First-principles data

Crystal & Symmetry & Case & Theory & Remark & Result \\
\hline
PdAl₂ & - & (110) thin film, approximately 15 Å thick & rMGGAC & - & electronic DOS in a window of about ±0.2 eV centered on the Fermi energy 0.373 states/eV per atom \\
NbSn₂ & I4/mcm & - & DFT-LDA & - & electronic DOS in a window of about ±0.2 eV centered on the Fermi energy 0.641 states/eV per atom \\
Ca₂Cu₂Sn & C2/c & (100) slab, 14.1-Å-thick slab & GGA-PBEsol & - & electronic DOS in a window of about ±0.2 eV centered on the Fermi energy 0.438 states/eV per atom \\
ScPd₆Ga₂ & C2/m & (110) slab, 7.7-Å-thick slab & HSE & - & electronic DOS in a window of about ±0.2 eV centered on the Fermi energy 0.403 states/eV per atom \\
K₂NaCdF₆ & I4/m & (100) slab, 9.0-Å-thick slab & GGA-PBEsol & doubtful: the average over energy may be far from the value at the Fermi level itself, and can even change the other way & electronic DOS in a window of about ±0.2 eV centered on the Fermi energy 1.225 states/eV per atom \\
Ni4Al & Imma & (001) surface, 17.8 Å film & optPBE-vdW & - & electronic DOS in a window of about ±0.2 eV centered on the Fermi energy 1.118 states/eV per atom; spin polarization near E_F -27.06 %; largest local magnetic moment (spin contribution) 0.277 Bohr magnetons \\
YScCu & I4mm & (110) slab, 9.4-Å-thick slab & HSE & - & electronic DOS in a window of about ±0.2 eV centered on the Fermi energy 0.815 states/eV per atom \\
ordered LaIn₀.₅Ga₀.₅ & Fm-3m & (110) slab, 8.1-Å-thick slab & r2SCAN+D3(BJ)-ATM & - & electronic DOS in a window of about ±0.2 eV centered on the Fermi energy 1.140 states/eV per atom \\
CrFe2Al & P4/mmm & (110) surface, 3.9 Å film & r2SCAN+SOC & doubtful & electronic DOS in a window of about ±0.2 eV centered on the Fermi energy 0.754 states/eV per atom; largest local magnetic moment (spin contribution) 2.637 Bohr magnetons; maximum on-site orbital magnetic moment (absolute value) 0.049 Bohr magnetons \\
Pd₂NiTe₆ & P-31m & (10-10) slab, 6.0-Å-thick slab & r²SCAN & - & electronic DOS in a window of about ±0.2 eV centered on the Fermi energy 0.552 states/eV per atom \\
VIr₂ & I4₁/amd & (001) slab, 5.8-Å-thick slab & DFT-LDA & - & electronic DOS in a window of about ±0.2 eV centered on the Fermi energy 1.457 states/eV per atom; largest local magnetic moment (spin contribution) 0.000 Bohr magnetons \\
Ba₂PtGa & R3m & (11-20) slab, 4.5-Å-thick slab & r2SCAN+D3(BJ)-ATM & - & electronic DOS in a window of about ±0.2 eV centered on the Fermi energy 0.669 states/eV per atom \\
W₃Mo₂Ni & Amm2 & (110) slab, 7.8-Å-thick slab & r²SCAN & - & electronic DOS in a window of about ±0.2 eV centered on the Fermi energy 0.885 states/eV per atom \\
CoNiInSb & P2₁ & (100) slab, 14.6-Å-thick slab & HSE12s & - & electronic DOS in a window of about ±0.2 eV centered on the Fermi energy 0.259 states/eV per atom \\
ScTi₃In₃ & P6₃/m & (10-10) slab, 14.2-Å-thick slab & r2SCAN+D3(BJ)-ATM & - & electronic DOS in a window of about ±0.2 eV centered on the Fermi energy 1.071 states/eV per atom \\
Ti₂NbAl₅ & I4/mmm & - & GGA-PBEsol & - & electronic DOS in a window of about ±0.2 eV centered on the Fermi energy 0.621 states/eV per atom; Voigt–Reuss–Hill shear modulus 79.81 GPa; isotropic Young's modulus in the Voigt–Reuss–Hill (VRH) scheme 197.6 GPa; elastic stiffness coefficient c11 192.6 GPa; elastic stiffness coefficient c12 100.5 GPa; elastic stiffness coefficient c13 85.09 GPa \\
ZrTiPdIn & P4mm & (110) slab, 8.5-Å-thick slab & GGA-PBEsol & - & electronic DOS in a window of about ±0.2 eV centered on the Fermi energy 1.111 states/eV per atom \\
RhSn₄ & Ccce & (010) slab, 11.5-Å-thick slab & DFT-LDA & - & electronic DOS in a window of about ±0.2 eV centered on the Fermi energy 0.468 states/eV per atom \\
CrAl₄ & - & (101) thin film, ~12 Å thick ({215} of the parent tetragonal lattice), outermost Al replaced by Au & HSE & - & electronic DOS in a window of about ±0.2 eV centered on the Fermi energy 0.325 states/eV per atom; spin polarization near E_F -17.93 %; largest local magnetic moment (spin contribution) 3.709 Bohr magnetons \\
CrRh₃ & P-6m2 & (11-20) slab, 8.0-Å-thick slab & HSE & - & electronic DOS in a window of about ±0.2 eV centered on the Fermi energy 0.679 states/eV per atom \\
MnSnSe₄ & C2/m & 2D sheet, N = 2 layers & rVV10 & - & electronic DOS in a window of about ±0.2 eV centered on the Fermi energy 0.330 states/eV per atom; spin polarization near E_F 12.75 %; largest local magnetic moment (spin contribution) 2.951 Bohr magnetons \\
MoRh₃Zn₂ & P4/mmm & - & GGA-PBEsol & - & electronic DOS in a window of about ±0.2 eV centered on the Fermi energy 0.611 states/eV per atom \\
Sc2TaNbGe2 & - & (001) film, about 15 Å thick, with Hf for the outermost Sc & r²SCAN & - & electronic DOS in a window of about ±0.2 eV centered on the Fermi energy 0.962 states/eV per atom \\
Ag₃ZnIn₃ & P6₃/mmc & (0001) slab, 8.9-Å-thick slab & r2SCAN+D3(BJ)-ATM & doubtful & electronic DOS in a window of about ±0.2 eV centered on the Fermi energy 0.329 states/eV per atom \\
TaMn₂S₆ & C2/m & 2D sheet, 1L & PBEsol+SOC & - & electronic DOS in a window of about ±0.2 eV centered on the Fermi energy 0.394 states/eV per atom; largest local magnetic moment (spin contribution) 2.585 Bohr magnetons; maximum on-site orbital magnetic moment (absolute value) 0.007 Bohr magnetons \\
Ca₃Mg₂In₃ & Immm & (010) slab, 9.8-Å-thick slab & DFT-LDA & - & electronic DOS in a window of about ±0.2 eV centered on the Fermi energy 0.539 states/eV per atom \\
Mg₆PtAg₂ & P-3m1 & - & r²SCAN & - & electronic DOS in a window of about ±0.2 eV centered on the Fermi energy 0.277 states/eV per atom \\
MgCu₄P₂ & P4₂/mnm & (001) slab, 9.3-Å-thick slab & HSEsol & - & electronic DOS in a window of about ±0.2 eV centered on the Fermi energy 0.134 states/eV per atom \\
BaPt₂In & P6₃/mmc & (10-10) slab, 8.0-Å-thick slab & r²SCAN & doubtful & electronic DOS in a window of about ±0.2 eV centered on the Fermi energy 0.595 states/eV per atom \\
BaRuZnP & - & (100) thin film, approximately 8 Å thick, indexed in the ordered unit cell, with Ni on the outermost Ru sites & HSE & - & electronic DOS in a window of about ±0.2 eV centered on the Fermi energy 0.323 states/eV per atom \\
Sr2Ag & Pnma & (100) surface, 8.8 Å film & r²SCAN & - & electronic DOS in a window of about ±0.2 eV centered on the Fermi energy 0.776 states/eV per atom \\
Y₂Pd₂Au & P4/mbm & (100) slab, 11.1-Å-thick slab & HSE & doubtful & electronic DOS in a window of about ±0.2 eV centered on the Fermi energy 0.368 states/eV per atom \\